Crystal & Space group & Case & Theory & Remark & Electron effective mass [m_e] \\
\hline
TaSbO5 & #107 & - & r2SCAN & - & 0.94 \\
SrGa2Se4 (strontium selenogallate) & #66 & (010)-plane biaxial strain: +2.4%, cell clamped out of plane & LDA & - & 0.37 \\
PbHfO3 (lead hafnium oxide) & #221 & using the PbTiO3 cell parameters & LDA & - & 0.25 \\
Ge5Si9 & #8 & +3.6% [001]/[010] shear strain & GFN1-xTB (tight binding) & doubtful: the gap is so narrow that the bands may be inverted & 0.33 \\
Ca3Li3SbPAs & #174 & - & PBEsol & - & 0.29 \\
Cd7ZnTe8 & #156 & - & PBEsol & - & 0.06 \\
In3AlO6 & #146 & - & PBE & - & 0.19 \\
spinel Y2CdS4 & - & - & PBEsol & - & 0.22 \\